- a free-standing (110) film of 6 cation layers cut from rutile (P42/mnm) TiO2, 2×1 cell, bare, doped with 2 Y for Ti and 1 O vacancy per 38 Å² cell, dopants in the second cation layer: PBEsol on r2SCAN+rVV10 geometries (remark: the same calculation in r2SCAN+rVV10 missed its lab check) E_seg(Y) relative to the slab's central layers (negative means segregation is preferred) -0.229 eV per Y
- freestanding (100)-oriented Hf0.5Zr0.5O2 thin film 6 cation layers thick, cut from the ferroelectric orthorhombic Pca2_1 phase, polar axis c, Hf and Zr in alternate planes, 1×2 cell, bare, doped with 1 Y for Hf and 1 interstitial H per 51 Å² cell, dopants in the second cation layer at the face with the lower vacuum level before doping: LDA on r2SCAN+rVV10 geometries (remark: the same calculation in r2SCAN+rVV10 missed its lab check; includes a move of the H to the surface; the doped film is only metastable with the dopants in the middle) E_seg(Y) relative to the slab's central layers (negative means segregation is preferred) -1.117 eV per Y
- freestanding (010)-oriented ZrO2 thin film 6 cation layers thick, cut from the ferroelectric orthorhombic Pca2_1 phase, polar axis c, 2×1 cell, bare, doped with 2 Y for Zr and 1 O vacancy per 54 Å² cell, dopants in the outermost cation layer: PBEsol on r2SCAN+rVV10 geometries (remark: the same calculation in r2SCAN+rVV10 missed its lab check; the doped film is only metastable with the dopants in the middle; includes a rearrangement of a face with the dopants in the middle) E_seg(Y) relative to the slab's central layers (negative means segregation is preferred) 0.179 eV per Y